Calculated properties

| Compound | Space group | Case | Theory | Remark | Result | experimental value |
|---|---|---|---|---|---|---|
| Ni | Fm-3m | W on a lattice site (W_Ni), substituted fraction x = 1/27 | BEEF-vdW | doubtful | density of states within about 0.4 eV of the Fermi level 1.475 states/eV per atom; net spin moment of the cell 11.93 μB | - |
| Zn2CdSe3 | I-4m2 | neutral Se monovacancy (V_Se) (next to 2 Cd and 2 Zn), 30-atom supercell, referenced to the pure elements | PET-MAD-S 1.6 (machine-learned potential) | - | defect formation energy 2.97 eV | - |
| Cd4MgS2Te3 | R3m | (11-20) surface, 8.8 Å thin film | r2SCAN | - | mean distance to the nearest neighbour 2.594 Å; distance between the film's outermost nuclei 7.644 Å; shortest distance between two atoms 2.370 Å | - |
| VOCl | Pmmn | 2D sheet, 1-layer | HSE06 | doubtful: this k-mesh is coarse for a metal | electron affinity 4.68 eV | - |
| Al3RhMg3Si2 | P-62m | (10-10) surface, 17.4 Å thin film | HISS | - | work function 4.02 eV | - |
| Mo3TiZr2N6 | P312 | - | LDA | - | density of states within about 0.4 eV of the Fermi level 0.354 states/eV per atom | - |
| CrB | Cmcm | (100) surface, 7.2 Å thin film | PBEsol | - | net moment 0.16 μB/atom | - |
| NiHf4Si | P4/mcc | - | PET-OMat-S (machine-learned potential) | - | bulk modulus 129 GPa | - |
| Pt3V | P63/mmc | (0001) surface, 4.5 Å thin film | r2SCAN | - | work function 5.39 eV | - |
| SrSc4Zn5 | P4/mmm | (101) surface, 10.0 Å film | r²SCAN+SOC | - | density of states within about 0.2 eV of the Fermi level 0.934 states/eV per atom | - |
| wurtzite BeO | - | Co on the Be site (Co_Be), substituted fraction x = 1/36 | PBEsol+DMFT | - | largest lasting moment of a d shell in the paramagnet 2.824 μB; largest instantaneous moment of a d shell 2.854 μB | - |
| Ni2Ru2Mo | I4mm | (110) surface, 5.5 Å thin film | r2SCAN | - | surface energy 2.73 J/m2 | - |
| ZnNiHf2N | P4/nmm | (100) surface, 8.5 Å thin film | r2SCAN | - | density of states within about 0.2 eV of the Fermi level 0.361 states/eV per atom | - |
| Sn2S3 | P21/m | 2D sheet, 2-layer stack | LDA | - | electron affinity 4.93 eV | Sn2S3 (Pnma): electron affinity = 3.56 eV (single crystal, 300 K, XPS and IPES) |
| RuPt5Pd4 | P4/mmm | - | PET-OMAD-S (machine-learned potential) | - | energy of formation -0.04 eV/atom | - |
| Sc2Pd2Ge | C2/c | Au substituting for Pd, 1 in 12 | r2SCAN | - | substitution energy 0.34 eV | - |
| Zn2V9Si16 | P1 | near configuration | BEEF-vdW | doubtful: it includes the strain energy of another functional's geometry | interaction energy of the pair (negative for attraction) 0.100 eV | - |
| Pb3CdSSe3 | Imm2 | sheet, 2 layers | rVV10 | doubtful | mean electron mass 0.25 m_e | - |
| Cu2ScO4 | C2/c | Lu on the Sc site (Lu_Sc), substituted fraction x = 1/4 | vdW-DF2 | doubtful: the cells may differ in a second way, such as a distortion that only some of them made, so their differences needn't come from the stated change | density of states within about 0.4 eV of the Fermi level 0.345 states/eV per atom; spin polarisation near the Fermi level 28.15 %; largest spin moment on one atom 0.408 μB | - |
| Al2Ir3Mn | P4/mmm | Pb on the Al site (Pb_Al), substituted fraction x = 1/8 | MACE-MPA-0 (machine-learned potential) | - | substitution energy 4.41 eV | - |
| Zr3Co2PtAl3 | P-62m | (10-10) surface, 18.0 Å film | HSE06 | - | work function 3.78 eV | - |
| PdTe | R-3m | neutral H interstitial (H_i), 28-atom supercell, Te-rich conditions | mBEEF | doubtful: it includes the strain energy of another functional's geometry | defect formation energy 1.32 eV | - |
| In2NiIrMg4 | P-6m2 | Cd on the Mg site (Cd_Mg) (next to 3 In, 3 Ir, 4 Mg and 1 Ni), substituted fraction x = 1/16 | LDA | doubtful: it includes the strain energy of another functional's geometry | substitution energy 0.24 eV | - |
| Ni4Cu | C2/m | - | EAM (force field) | - | shear modulus (Hill average) 82.69 GPa; Young's modulus (Hill average) 213.5 GPa; Poisson's ratio (Hill average) 0.291; longitudinal speed of sound in a polycrystal 5.599 km/s; transverse speed of sound in a polycrystal 3.040 km/s; elastic Debye temperature 453.1 K | - |